Computed values

Formula, Case, Method, Remark, Result
elementary step HCOOH* → COOH* + H* on EtCp-covered Rh(111) (1.9 EtCp nm⁻²), surface cell area 1.57 nm², RPBE//rev-vdW-DF2, "the reactant is unbound in this method, so this means little", activation energy (E_a) relative to the adsorbed reactant state 0.54 eV
Ir(acac)(CO)2(ads) → Ir(acac)(CO)(ads) + CO(ads) on Ir(211) at a precoverage of 2.2 B nm⁻², "1.82 nm² cell, acac: acetylacetonate", optB88-vdW//rev-vdW-DF2, the same calculation in rev-vdW-DF2 missed its lab check on clean surfaces' barriers, activation energy (E_a) relative to the adsorbed reactant state 0.21 eV; E_TS relative to the gas-phase reactant -3.33 eV